At the MACE-MPA-0 (machine-learned potential) level, Au3In4 (R-3m) (remark: without LO-TO splitting) shows a highest Γ-point phonon frequency of 124 cm⁻¹.

According to PBEsol, Ag2Pd2SnSb (P4mm) (remark: without LO-TO splitting) has a highest Γ-point phonon frequency of 172 cm⁻¹.

At the rVV10 level, Tl2Pb2S3 (C2/m) (+2% biaxial strain in the (001) plane) (remark: without LO-TO splitting) shows a highest Γ-point phonon frequency of 231 cm⁻¹.

According to HSE06, Mn6N (P-31m) (-0.8% biaxial strain in the (0001) plane) (remark: without LO-TO splitting) has a highest Γ-point phonon frequency of 669 cm⁻¹.